First-principles data

NbPd3Zn2 [#123] by optPBE-vdW => density of states within about 0.2 eV of the Fermi energy 0.396 states/eV per atom